Crystal  Space group  System  Functional  Theoretical band gap E_g [eV]
rhombohedral ZnHg6S2Se5  R3m, rhombohedral  on the lattice of Cd6ZnS2Se5  r2SCAN+SOC  0.00
monoclinic AcSr2NaTe2Se2  P2/m, monoclinic  +2% uniaxial strain along [010]  optB86b-vdW  1.32